perovskite-type SrHfO$_3$, (110) film, biaxial ε$_∥$ = +2%, SG Pnma
functional: HSE06 on r2SCAN+rVV10 geometries
remark: not checked against measurements
calculated band gap: 5.64 eV

polar Pca2₁ phase of HfO$_2$ with 12.5 cat.% Ti, (111) thin film under +2% biaxial strain, one quasirandom Hf$_{28}$Ti$_4$O$_{64}$ supercell
functional: LDA
remark: not checked against measurements
calculated band gap (counting any defect levels): 2.87 eV

yttrium- and silicon-doped Pca2_1 ZrO$_2$ with the two dopants on 6.25% and 3.12% of the cation sites respectively and 1.56% of the O sites vacant for charge compensation, fully relaxed Zr$_{29}$Y$_2$SiO$_{63}$ supercell, one special quasi-random structure
functional: r2SCAN+rVV10
remark: not checked against measurements
calculated band gap (counting any defect levels): 4.10 eV

wurtzite AlN with Ca on 16.7% of the cation sites and Zr on 16.7% of the cation sites, (0001) film at -1% biaxial strain, one quasi-random Al32Ca8Zr8N48 cell
functional: HSE06 on r2SCAN+rVV10 geometries
remark: this method missed its lab check
calculated band gap (counting any defect levels): 2.69 eV

yttrium- and gallium-doped Pca2_1 ZrO$_2$ with the two dopants on 3.12% and 3.12% of the cation sites respectively and 1.56% of the O sites vacant for charge compensation, stress-free, one Zr$_{30}$YGaO$_{63}$ SQS, most favourable unconstrained ferroelectric reversal path identified in a cell of 32 f.u.
functional: HSE06 on r2SCAN+rVV10 geometries
calculated band gap (at the transition state): 5.31 eV

layered hexagonal (held flat) AlN with B on 8.33% of the cation sites, clamped to the wurtzite phase's (0001) plane at -1% biaxial strain, one quasi-random Al44B4N48 cell
functional: HSE06 on r2SCAN+rVV10 geometries
remark: this method missed its lab check
calculated band gap (counting any defect levels): 5.03 eV

(Ca, Hf)-codoped w-AlN with Ca on 8.33% and Hf on 8.33% of cation sites, (0001) thin film under +2% biaxial strain, one quasirandom Al$_{40}$Ca$_4$Hf$_4$N$_{48}$ supercell
functional: HSE06 on r2SCAN+rVV10 geometries
remark: this method missed its lab check
calculated band gap (counting any defect levels): 3.72 eV

polar orthorhombic (Pca21) HfO2 with Ti on 6.25% of the cation sites, (001) film at -2% biaxial strain, one quasi-random Hf30Ti2O64 cell
functional: HSE06 on r2SCAN+rVV10 geometries
remark: not checked against measurements
calculated band gap (counting any defect levels): 4.71 eV

perovskite-type KTaO$_3$, (001) film at +2% biaxial strain, space group Amm2
functional: GGA-PBEsol
remark: not checked against measurements
calculated band gap: 2.38 eV

rock salt-type Al$_{0.67}$Sc$_{0.33}$N:Lu (12.5% of cations), fully relaxed Al$_{26}$Sc$_{16}$Lu$_6$N$_{48}$ supercell, one special quasi-random structure
functional: HSE06 on r2SCAN+rVV10 geometries
remark: this method missed its lab check
calculated band gap (counting any defect levels): 1.81 eV

wurtzite Al$_{0.67}$Sc$_{0.33}$N doped with 8.33% Ga on the cation sites, σ = 0, Al$_{28}$Sc$_{16}$Ga$_4$N$_{48}$ SQS (one configuration), homogeneous P reversal, wurtzite → h-BN-like → inverted wurtzite
functional: HSE06 on r2SCAN+rVV10 geometries
calculated band gap (at the transition state): 2.89 eV

rutile TiO$_2$ with 2 Al_Ti and 1 V_O per 8-f.u. cell, lowest-energy arrangement considered, +1% biaxial epitaxial strain, (100) film, SG P1
functional: DD-PBE0 on r2SCAN+rVV10 geometries
remark: not checked against measurements
calculated band gap: 3.80 eV

anatase TiO2 with 2 Sc for Ti and 2 interstitial Li in 8 formula units, lowest arrangement found, stress-free, space group P-1
functional: HSE06 on r2SCAN+rVV10 geometries
remark: not checked against measurements; functionals give different space groups
calculated band gap: 3.63 eV

Hf$_{0.5}$Zr$_{0.5}$O$_2$ in the polar orthorhombic Pca2_1 phase, (111) thin film under -2% biaxial strain, one quasirandom Hf$_{16}$Zr$_{16}$O$_{64}$ supercell
functional: HSE06 on r2SCAN+rVV10 geometries
remark: not checked against measurements
calculated band gap: 5.73 eV

polar o-HfO$_2$ with 6.25% of the cations replaced by Sc and 1.56% of the O sites left vacant as compensation, (001) thin film under -1% biaxial strain, one quasirandom Hf$_{30}$Sc$_2$O$_{63}$ supercell
functional: r²SCAN
remark: not checked against measurements
calculated band gap (counting any defect levels): 3.98 eV

perovskite-type BaTiO$_3$, (110) film at -2% biaxial strain, space group Amm2
functional: DD-PBE0 on r2SCAN+rVV10 geometries
remark: not checked against measurements
calculated band gap: 3.52 eV

rock salt AlN with Ga on 8.33% of the cation sites, stress-free, one quasi-random Al44Ga4N48 cell
functional: HSE06 on r2SCAN+rVV10 geometries
remark: this method missed its lab check
calculated band gap (counting any defect levels): 5.31 eV

α-PbO2-type TiO2 with 2 Ga for Ti and 1 O vacancy in 12 formula units, lowest arrangement found, stress-free, space group P1
functional: HSE06 on r2SCAN+rVV10 geometries
remark: not checked against measurements; the α-PbO2-type cell's phonons weren't tested
calculated band gap: 4.15 eV

tetragonal (P42/nmc) ZrO2 with Ge on 3.12% of the cation sites and uncompensated vacancies on 3.12% of the O sites, stress-free, one quasi-random Zr31GeO62 cell
functional: HSE06 on r2SCAN+rVV10 geometries
remark: not checked against measurements
calculated band gap (counting any defect levels): 2.11 eV

aluminum- and silicon-doped Pca2_1 HfO$_2$ with the two dopants on 6.25% and 3.12% of the cation sites respectively and 1.56% of the O sites vacant for charge compensation, fully relaxed Hf$_{29}$Al$_2$SiO$_{63}$ supercell, one special quasi-random structure
functional: HSE
remark: not checked against measurements; the polar phase is strongly distorted
calculated band gap (counting any defect levels): 5.52 eV

3.12 cat.% La + 3.12 cat.% Al co-doped tetragonal ZrO$_2$ (P42/nmc) with compensating O vacancies on 1.56% of O sites, fully relaxed Zr$_{30}$LaAlO$_{63}$ supercell, one special quasi-random structure
functional: r2SCAN+rVV10
remark: not checked against measurements
calculated band gap (counting any defect levels): 4.44 eV

a (111) superlattice of rock-salt MgO and BeO, 2 and 1 cation planes in turn, stress-free, space group P1
functional: GGA-PBEsol
remark: not checked against measurements; the rock-salt cell is probably only metastable; the rock-salt cell is far from its ideal form; functionals give different space groups
calculated band gap: 4.05 eV

monoclinic (P21/c) HfO2 with uncompensated vacancies on 3.12% of the O sites, clamped to the polar phase's (111) plane at -2% biaxial strain, in its own lowest orientation, Hf32O62 cell
functional: r2SCAN+rVV10
remark: not checked against measurements; the monoclinic phase is strongly distorted
calculated band gap (counting any defect levels): 1.52 eV

polar o-HfO$_2$ with 3.12% of the cations replaced by Sr and 1.56% of the O sites left vacant as compensation, (111) film, 0% biaxial strain, Hf$_{31}$SrO$_{63}$ SQS cell, homogeneous polarization switching via the tetragonal phase
functional: HSE06 on r2SCAN+rVV10 geometries
remark: the tetragonal structure is distorted
calculated band gap (at the transition state): 5.87 eV